Simulation summary

According to WC, fluorite-type ruthenium dioxide (under 3 GPa) (remark: doubtful: it includes the strain energy of another functional's geometry) has a ΔH relative to the rutile-type structure of 142.7 meV per atom.

According to DFT (PBE), SiO$_{2}$ (silica) (P3$_{2}$21) (under 9 GPa) has a ΔH relative to the rutile-type structure of 44.55 meV per atom.

According to PET-OMAD-S (machine-learned potential), ZnF$_{2}$ (zinc fluoride) (Pnma) (under 2.5 GPa) has a ΔH relative to the rutile-type structure of 101.8 meV per atom.

At the DFT (r2SCAN) level, rutile molybdenum dioxide (at 5 GPa, starting from the P-421m structure) (remark: doubtful: it includes the strain energy of another functional's geometry) shows a ΔH relative to the rutile-type structure of -0.020 meV per atom.

According to PW91, TaO$_{2}$ (tantalum dioxide) (Fm-3m) (under 6 GPa) (remark: doubtful: it includes the strain energy of another functional's geometry) has a ΔH relative to the rutile-type structure of 243.7 meV per atom.